Simulation summary

formula; symmetry; case; method; lowest zone-center optical phonon frequency (negative if imaginary) [1/cm]
Cs2PdAs2; Cmcm; -; r²SCAN; 36.28
La2SSe2; P-6m2; -1.2% (10-10) biaxial strain; PET-MAD-S 1.6+D3(BJ) (machine-learned potential); -66.20
Al3PAs2; P3m1; -; MACE-MPA-0 (machine-learned potential); 73.95
LiAgGeS3; P2_1; -; PET-MAD-S 1.6 (machine-learned potential); 37.86
Ti4AlN3 MAX phase; -; +2% (0001) biaxial strain, out-of-plane dimension fixed; PBEsol; 65.85
BiPb2TaO6; Amm2; -; PBE; 37.57
LiNi3Cu3Ge; Amm2; -; MACE-MPA-0 (machine-learned potential); 90.11
Cr3MoO12; R-3; -; PET-OMAD-S (machine-learned potential); -525.6
Zn2AsBr; R3m; uniaxial [11-20] strain of +1.5%; LDA; 39.41
Ga2NAs; P-4m2; -; revPBE; 96.16
KLaHfO4; P4/nmm; -; PBEsol; 41.14
NbP; I4_1md; -3% (110) biaxial strain; PBE; 187.1
CdHgSeTe; R3m; +3% (0001) biaxial strain; PBE; 25.41
orthorhombic SiS2; Ibam; -; r²SCAN+rVV10; 82.00
Cd2AsBr; P3m1; +1% (0001) biaxial strain; MACE-MPA-0+D3(BJ) (machine-learned potential); 26.98
NbWSi; P-62m; -; PET-OMat-S (machine-learned potential); 69.18
HgCdSe2; P3m1; -; MACE-MPA-0 (machine-learned potential); 28.63
NiSe; P4_2/mmc; -; r²SCAN; 130.6
CdHg3Te4; P-4m2; -; r²SCAN+D4; 15.36
NaSr2SiI; P4mm; uniaxial [001] strain of -2%; PET-OMat-S (machine-learned potential); 40.17
TlGaPAs; R3m; -; PBEsol; 43.60
HfNbN2; P-6m2; -; PBEsol; 140.0
hcp Ir; -; under 5 GPa; PBEsol; 126.2
NbPtS4; P2/m; -; PBE+D3(BJ); -151.9